Calculated properties

Within r2SCAN, hexagonal Nb₄C₂SbP (P-6m2) is found to have a per-atom electron population of the occupied Sb(5p) states of 3.4, an occupied Sb 5p band center relative to the Fermi level of -3.97 eV, a per-atom electron population of the occupied P(3p) states of 3.6 and an occupied P 3p band center relative to the Fermi level of -4.18 eV. Within r2SCAN+U, monoclinic Li₂V₁₈O₃₉ (C2/m) is found to have a per-atom electron population of the occupied V(3d) states of 2.9, an occupied V 3d band center relative to the Fermi level of -4.35 eV, a per-atom electron population of the occupied O(2p) states of 4.8 and an occupied O 2p band center relative to the Fermi level of -4.47 eV. Within r2SCAN, monoclinic Sc₄RhBi (P2₁/m) is found to have a per-atom electron population of the occupied Sc(3d) states of 1.8, an occupied Sc 3d band center relative to the Fermi level of -1.71 eV, a per-atom electron population of the occupied Rh(4d) states of 8.4, an occupied Rh 4d band center relative to the Fermi level of -3.05 eV, a per-atom electron population of the occupied Bi(6s) states of 1.7 and an occupied Bi 6s band center relative to the Fermi level of -11.62 eV. hexagonal Bi₂Cr₃O₈ (P6₃mc) was studied in r2SCAN+U, where its per-atom electron population of the occupied O(2p) states equals 5.0 and its occupied O 2p band center relative to the Fermi level equals -3.59 eV. tetragonal FrGdSe₄ (P4/nbm) was studied in r2SCAN+rVV10, where its per-atom electron population of the occupied Gd(5d) states equals 1.9, its per-atom electron population of the occupied Gd(4f) states equals 7.1, its mean energy of the filled gadolinium 4f states measured from the valence band edge equals -5.29 eV, its per-atom electron population of the occupied Se(4p) states equals 4.5 and its mean energy of the filled selenium 4p states measured from the valence band edge equals -3.04 eV. triclinic PtTeBr₂ (P-1) was studied in r2SCAN+rVV10, where its per-atom electron population of the occupied Pt(5d) states equals 8.9, its mean energy of the filled platinum 5d states measured from the valence band edge equals -2.83 eV, its per-atom electron population of the occupied Te(5s) states equals 1.9, its mean energy of the filled tellurium 5s states measured from the valence band edge equals -11.22 eV, its per-atom electron population of the occupied Te(5p) states equals 3.6 and its mean energy of the filled tellurium 5p states measured from the valence band edge equals -3.82 eV. tetragonal BaSmFe₂O₅ (P4/mmm) was studied in r2SCAN+U, where its per-atom electron population of the occupied O(2p) states equals 5.1 and its mean energy of the filled oxygen 2p states measured from the valence band edge equals -4.05 eV. monoclinic Sr₂SnTe₂S₂ (P2₁/m) was studied in r2SCAN+rVV10, where its per-atom electron population of the occupied Sn(5s) states equals 1.3, its mean energy of the filled tin 5s states measured from the valence band edge equals -8.69 eV, its per-atom electron population of the occupied Sn(5p) states equals 2.3, its per-atom electron population of the occupied Te(5s) states equals 1.8, its mean energy of the filled tellurium 5s states measured from the valence band edge equals -10.69 eV and its per-atom electron population of the occupied Te(5p) states equals 4.8. Within r2SCAN, Sr2PdPtAl4 (Amm2) is found to have a per-atom electron population of the occupied Pd(4d) states of 9.4, an occupied Pd 4d band center relative to the Fermi level of -3.89 eV, a per-atom electron population of the occupied Pt(5d) states of 9.1, an occupied Pt 5d band center relative to the Fermi level of -4.03 eV, a per-atom electron population of the occupied Al(3p) states of 2.4 and an occupied Al 3p band center relative to the Fermi level of -2.74 eV. hexagonal Cs₅CdNi₄F₁₅ (P6₃/mmc) was studied in r2SCAN+U, where its per-atom electron population of the occupied F(2p) states equals 5.8 and its mean energy of the filled fluorine 2p states measured from the valence band edge equals -2.39 eV. Tl2MnCl2F2 (I4/mmm) was studied in r2SCAN+U+rVV10, where its per-atom electron population of the occupied Tl(6s) states equals 1.9, its mean energy of the filled thallium 6s states measured from the valence band edge equals -3.04 eV, its per-atom electron population of the occupied Tl(6p) states equals 0.6, its mean energy of the filled thallium 6p states measured from the valence band edge equals -3.21 eV, its per-atom electron population of the occupied Mn(3d) states equals 5.1 and its mean energy of the filled manganese 3d states measured from the valence band edge equals -2.44 eV. Within r2SCAN, triclinic Na₈Sn₄O₁₁ (P1) is found to have a per-atom electron population of the occupied Sn(5s) states of 0.8, a mean energy of the filled tin 5s states measured from the valence band edge of -7.46 eV, a per-atom electron population of the occupied Sn(5p) states of 1.1, a mean energy of the filled tin 5p states measured from the valence band edge of -4.75 eV, a per-atom electron population of the occupied O(2p) states of 5.1 and a mean energy of the filled oxygen 2p states measured from the valence band edge of -3.52 eV. triclinic C₂₈H₂₄O₄S₄ (P-1) was studied in r2SCAN+rVV10, where its per-atom electron population of the occupied C(2p) states equals 2.8, its mean energy of the filled carbon 2p states measured from the valence band edge equals -5.24 eV, its per-atom electron population of the occupied H(1s) states equals 0.7, its mean energy of the filled hydrogen 1s states measured from the valence band edge equals -6.03 eV, its per-atom electron population of the occupied O(2p) states equals 4.5 and its mean energy of the filled oxygen 2p states measured from the valence band edge equals -5.18 eV. monoclinic Ce₄Pd₁₀In₂₁ (C2/m) was studied in r2SCAN, where its per-atom electron population of the occupied Ce(5d) states equals 2.3, its occupied Ce 5d band center relative to the Fermi level equals -2.39 eV, its per-atom electron population of the occupied Ce(4f) states equals 1.2, its occupied Ce 4f band center relative to the Fermi level equals -0.44 eV, its per-atom electron population of the occupied Pd(4d) states equals 9.3 and its occupied Pd 4d band center relative to the Fermi level equals -3.34 eV. Within r2SCAN+U, orthorhombic Pb₂NiNpO₈ (Cmmm) is found to have a per-atom electron population of the occupied Np(6d) states of 1.6, a mean energy of the filled neptunium 6d states measured from the valence band edge of -3.50 eV, a per-atom electron population of the occupied Np(5f) states of 3.5, a mean energy of the filled neptunium 5f states measured from the valence band edge of -1.56 eV, a per-atom electron population of the occupied O(2p) states of 4.8 and a mean energy of the filled oxygen 2p states measured from the valence band edge of -2.31 eV. tetragonal Rh₂NbGa (I4/mmm) was studied in r2SCAN, where its per-atom electron population of the occupied Ga(4p) states equals 2.3 and its occupied Ga 4p band center relative to the Fermi level equals -3.94 eV.